{"compound": "C11H14O3", "space_group": "P1, #1", "method": "hybrid DFT (HSE06)", "calculated band gap [eV]": 5.7}
{"compound": "Na4Al3Ge3O12I", "space_group": "P-43n", "method": "DFT (r2SCAN)", "mean electron mass [electron masses]": 0.45}
{"compound": "CsTl2LaCl6", "space_group": "R3, #146", "method": "r²SCAN+rVV10", "mean Bader charge (Cs) [e]": 0.88, "mean Bader charge (Tl) [e]": 0.75, "mean Bader charge (La) [e]": 2.11, "mean Bader charge (Cl) [e]": -0.75}
{"compound": "Cs8Au3Cl4F", "space_group": "R-3m, #166", "method": "r²SCAN+rVV10", "volume [Å³ per atom]": 41}
{"compound": "La5Sb2As2", "space_group": "Cmce, #64", "method": "r²SCAN+rVV10", "resistivity times mean free path along worst axis [×10⁻¹⁶ Ω m²]": 37.1}
{"compound": "Ca6Si2NH", "space_group": "P21/c, #14", "method": "r²SCAN+SOC", "valence spin splitting [meV]": 0.00, "valence spin splitting coefficient α [eV Å]": 0.00, "conduction spin splitting [meV]": 0.00, "conduction spin splitting coefficient α [eV Å]": 0.00}
{"compound": "Rb2HgPb", "space_group": "Cmcm", "method": "DFT (r2SCAN)", "mean Bader basin volume (Rb) [Å³]": 35.1, "mean Bader basin volume (Hg) [Å³]": 44.3, "mean Bader basin volume (Pb) [Å³]": 57.5}
{"compound": "K2TlAs", "space_group": "P21/m, #11", "method": "r²SCAN+rVV10", "electron mass (at 12° from a) [m_e]": 0.27, "electron mass (along b) [m_e]": 0.41, "electron mass (at 12° from the normal to the ab plane) [m_e]": 0.68}
{"compound": "chlorapatite (Ca5(PO4)3Cl)", "space_group": "P63/m, #176", "method": "DFT (r2SCAN)", "distance to the next valence band [eV]": 0.00}
{"compound": "TlRh(CO3)2", "space_group": "R-3, #148", "method": "DFT (r2SCAN)", "energy of formation [eV per atom]": -1.2}
{"compound": "Ca4BiSbS", "space_group": "I4mm, #107", "method": "r²SCAN+rVV10", "electron mass (in the ab plane) [m_e]": 0.28, "electron mass (along c) [m_e]": 1.1}
{"compound": "Pr3MnBi5", "space_group": "P63/mcm", "method": "r²SCAN+rVV10", "electrons per atom (filled shells, Pr 5d)": 2.2, "electrons per atom (filled shells, Mn 3d)": 5.5, "band centre from the Fermi level (filled shells, Mn 3d) [eV]": -3.48, "electrons per atom (filled shells, Bi 6s)": 1.7, "band centre from the Fermi level (filled shells, Bi 6s) [eV]": -10.84, "electrons per atom (filled shells, Bi 6p)": 3.5}
{"compound": "K2LiNiCl6", "space_group": "R-3m", "method": "r²SCAN+U", "volume [Å³ per atom]": 23}
{"compound": "Hf3Zr", "space_group": "P63/mmc, #194", "method": "DFT (r2SCAN)", "mean Bader charge (Hf) [e]": -0.16, "mean Bader charge (Zr) [e]": 0.49}
{"compound": "RuBrCl3", "space_group": "C2/m, #12", "method": "r²SCAN+rVV10", "net moment [μB per atom]": 0.0}
{"compound": "CrNi2Rh", "space_group": "Pmm2, #25", "method": "DFT (r2SCAN)", "states at the Fermi level per eV per atom of its element (Cr 3d)": 0.68, "states at the Fermi level per eV per atom of its element (Ni 3d)": 1.13, "states at the Fermi level per eV per atom of its element (Rh 4d)": 0.68}